Calculated properties

zircon-type HfSiO4, vanadium dopant on a Hf site, spin magnetic moments of 0 and 1 μB in charge states +1 and 0, respectively / r2SCAN + one-dimensional multiphonon theory with HSE06 coupling (remark: such values missed their lab check badly, and real capture can be far faster) / σp(T = 300 K) for direct multiphonon capture of a hole at a defect of charge 0 1.1e-16 cm²
α-GaN, N–Fe defect pair (N_i–Fe_Ga), spin magnetic moments of 4 and 3 μB in charge states 0 and -1, respectively / DD-r2SCAN + one-dimensional multiphonon theory with HSE06 coupling (remark: such values missed their lab check badly, and real capture can be far faster) / electron capture cross-section σn at 300 K via direct multiphonon emission, defect charge q = 0 before capture 6.8e-17 cm²
beta-Ga2O3, vacancy–Be defect pair (V_O–Be_Ga), with the Ga site 6-coordinated by O (⟨d⟩ = 2.00 Å) and the O site 3-coordinated by Ga (⟨d⟩ = 1.87 Å), net spin moment 1 μ_B at q = 0, 0 μ_B at q = -1, q = 0 metastable / DD-r2SCAN + one-dimensional multiphonon theory with HSE06 coupling (remark: one charge is never the lowest (negative U); such values missed their lab check badly, and real capture can be far faster) / electron capture cross-section σn at 300 K via direct multiphonon emission, defect charge q = 0 before capture 4.3e-15 cm²
rutile TiO2, Ru dopant on a Ti site, spin magnetic moments of 1 and 2 μB in charge states +3 and +2, respectively / HISS + one-dimensional multiphonon theory with HSE06 coupling (remark: the carrier changes its orbital on the way; depends on the cell's size; the host also self-traps holes; such values missed their lab check badly, and real capture can be far faster) / σp(T = 300 K) for direct multiphonon capture of a hole at a defect of charge +2 1.8e-16 cm²
beta-Si3N4, C–Al defect pair (C_Si–Al_Si), net magnetization 1 μB (q = 0), 0 μB (q = -1), metastable geometry for q = 0 / HSE06 + one-dimensional multiphonon theory (remark: from an extrapolated curve; near or past the s-wave limit, so it only shows fast capture; such values missed their lab check badly, and real capture can be far faster) / σp(T = 300 K) for direct multiphonon capture of a hole at a defect of charge -1 2.4e-13 cm² / σp(T = 150 K) for direct multiphonon capture of a hole at a defect of charge -1 4.9e-13 cm² / σp(T = 450 K) for direct multiphonon capture of a hole at a defect of charge -1 1.6e-13 cm² / direct multiphonon rate coefficient for hole capture at T = 300 K into the defect with initial charge q = -1 2.8e-06 cm³/s / local Arrhenius activation energy of the cross-section for capturing a hole at charge -1, near 300 K -0.03 eV
ZnGaInO4 (P2/m), F–Si defect pair (F_i–Si_Ga), ordered-cation model, N↑ − N↓ equivalent to 2 μB at q = +2 and 1 μB at q = +1 / HISS + one-dimensional multiphonon theory with HSE06 coupling (remark: the same atoms are lower as another defect; the pair isn't bound at some charges; other routes probably dominate; such values missed their lab check badly, and real capture can be far faster) / σp(T = 300 K) for direct multiphonon capture of a hole at a defect of charge +1 4e-21 cm²
wurtzite AlN (P63mc), Os on Al's site, net spin 1 μB at charge 0 and 2 μB at charge -1 / HSE06 + one-dimensional multiphonon theory (remark: such values missed their lab check badly, and real capture can be far faster) / electron capture cross-section σn at 300 K via direct multiphonon emission, defect charge q = 0 before capture 4.5e-20 cm² / electron capture cross-section σn at 150 K via direct multiphonon emission, defect charge q = 0 before capture 3.5e-20 cm² / electron capture cross-section σn at 450 K via direct multiphonon emission, defect charge q = 0 before capture 8.3e-20 cm² / electron capture coefficient Cn at 300 K by direct multiphonon capture, initial charge state 0 9.6e-13 cm³/s / local Arrhenius activation energy of the electron-capture cross-section σn at about 300 K, trap charge 0 before capture 0.03 eV
4H-SiC (P63mc), C–Mg defect pair (C_i–Mg_Si), quasi-cubic Si site, spin moment 1 μB in charge state -1 and 0 μB in charge state -2 / r2SCAN + one-dimensional multiphonon theory with HSE06 coupling (remark: such values missed their lab check badly, and real capture can be far faster) / electron capture cross-section σn at 300 K via direct multiphonon emission, defect charge q = -1 before capture 7.1e-17 cm²
m-HfO2, Si–Si defect pair (Si_Hf–Si_Hf), spin magnetic moments of 1 and 0 μB in charge states +1 and 0, respectively / HSE06 + one-dimensional multiphonon theory (remark: the host also self-traps holes; from an extrapolated curve; such values missed their lab check badly, and real capture can be far faster) / σp(T = 300 K) for direct multiphonon capture of a hole at a defect of charge 0 9.1e-16 cm² / σp(T = 150 K) for direct multiphonon capture of a hole at a defect of charge 0 1.2e-15 cm² / σp(T = 450 K) for direct multiphonon capture of a hole at a defect of charge 0 7.6e-16 cm² / direct multiphonon rate coefficient for hole capture at T = 300 K into the defect with initial charge q = 0 6e-09 cm³/s / local Arrhenius activation energy of the cross-section for capturing a hole at charge 0, near 300 K -0.01 eV
c-BN, C dopant on a B site, spin magnetic moments of 1 and 0 μB in charge states 0 and -1, respectively / r2SCAN + one-dimensional multiphonon theory with HSE06 coupling (remark: one charge is never the lowest (negative U); from an extrapolated curve; other routes probably dominate; such values missed their lab check badly, and real capture can be far faster) / σp(T = 300 K) for direct multiphonon capture of a hole at a defect of charge -1 2.3e-16 cm²
zinc-blende InP (F-43m), Ag on In's site, net spin 1 μB at charge -1 and 0 μB at charge -2 / DD-r2SCAN + one-dimensional multiphonon theory with HSE06 coupling (remark: from an extrapolated curve; other routes probably dominate; such values missed their lab check badly, and real capture can be far faster) / σp(T = 300 K) for direct multiphonon capture of a hole at a defect of charge -2 1.8e-21 cm²
α-Al2O3, Te dopant on an O site, spin magnetic moments of 0 and 1 μB in charge states 0 and -1, respectively / HISS + one-dimensional multiphonon theory with HSE06 coupling (remark: one charge is never the lowest (negative U); one vibration describes it poorly; from an extrapolated curve; such values missed their lab check badly, and real capture can be far faster) / electron capture cross-section σn at 300 K via direct multiphonon emission, defect charge q = 0 before capture 7.7e-23 cm²
wurtzite ZnO (P63mc), Mo dopant on a Zn site, spin magnetic moments of 0 and 1 μB in charge states +4 and +3, respectively / r2SCAN + one-dimensional multiphonon theory with HSE06 coupling (remark: an unsure charge correction; one charge would lose its carrier to a band; from an extrapolated curve; other routes probably dominate; such values missed their lab check badly, and real capture can be far faster) / electron capture cross-section σn at 300 K via direct multiphonon emission, defect charge q = +4 before capture 6.8e-18 cm²
bixbyite In2O3 (Ia-3), O–H defect pair (O_i–H_i), spin magnetic moments of 1 and 0 μB in charge states 0 and -1, respectively / DD-r2SCAN + one-dimensional multiphonon theory with HSE06 coupling (remark: one charge is never the lowest (negative U); depends on where the coupling is taken; such values missed their lab check badly, and real capture can be far faster) / electron capture cross-section σn at 300 K via direct multiphonon emission, defect charge q = 0 before capture 2.5e-16 cm²
rutile GeO2 (P42/mnm), Ni on Ge's site, net spin 1 μB at charge -1 and 2 μB at charge -2 / HISS + one-dimensional multiphonon theory with HSE06 coupling (remark: from an extrapolated curve; other routes probably dominate; such values missed their lab check badly, and real capture can be far faster) / σp(T = 300 K) for direct multiphonon capture of a hole at a defect of charge -2 2.4e-23 cm²
α-quartz SiO2, Cu–B defect pair (Cu_i–B_Si), net magnetization 1 μB (q = -1), 0 μB (q = -2), metastable geometry for q = -2 / HSE06 + one-dimensional multiphonon theory (remark: one charge is never the lowest (negative U); the repulsion is overstated; such values missed their lab check badly, and real capture can be far faster) / electron capture cross-section σn at 300 K via direct multiphonon emission, defect charge q = -1 before capture 2.1e-18 cm² / electron capture cross-section σn at 150 K via direct multiphonon emission, defect charge q = -1 before capture 1e-19 cm² / electron capture cross-section σn at 450 K via direct multiphonon emission, defect charge q = -1 before capture 8e-18 cm² / electron capture coefficient Cn at 300 K by direct multiphonon capture, initial charge state -1 3.5e-11 cm³/s / local Arrhenius activation energy of the electron-capture cross-section σn at about 300 K, trap charge -1 before capture 0.10 eV
zinc-blende GaAs (F-43m), B on Ga's site next to a vacancy of As, net spin 0 μB at charge +1 and 1 μB at charge 0, in a metastable form at charge 0 / HISS + one-dimensional multiphonon theory with HSE06 coupling (remark: from an extrapolated curve; other routes probably dominate; such values missed their lab check badly, and real capture can be far faster) / σp(T = 300 K) for direct multiphonon capture of a hole at a defect of charge 0 4.4e-23 cm²
diamond cubic Si (Fd-3m), N–As defect pair (N_i–As_Si), spin magnetic moments of 1 and 0 μB in charge states +1 and 0, respectively / HSE06 + one-dimensional multiphonon theory (remark: one charge is never the lowest (negative U); such values missed their lab check badly, and real capture can be far faster) / σp(T = 300 K) for direct multiphonon capture of a hole at a defect of charge 0 2.4e-15 cm² / σp(T = 150 K) for direct multiphonon capture of a hole at a defect of charge 0 8.9e-16 cm² / σp(T = 450 K) for direct multiphonon capture of a hole at a defect of charge 0 3.1e-15 cm² / direct multiphonon rate coefficient for hole capture at T = 300 K into the defect with initial charge q = 0 3.7e-08 cm³/s / local Arrhenius activation energy of the cross-section for capturing a hole at charge 0, near 300 K 0.02 eV